First-principles data

When Be on B's site next to Be on B's site in h-BN (P63/mmc) (at the measured lattice, charge +1, spin 3/2, about C1 symmetry, nucleus: B with 3 N at 1.43 to 1.45 Å, 1.43 Å from the atom with the most spin) is calculated with PBEsol on HSE06 geometries, the isotropic ¹¹B hyperfine coupling constant is -6.33 MHz, the ¹¹B anisotropic hyperfine constant b (A∥ = a + 2b) is 1.20 MHz, the boron-11 quadrupole coupling constant (QCC) is 3.56 MHz and the N↑ − N↓ in the atom's Voronoi cell is 0.010 electrons.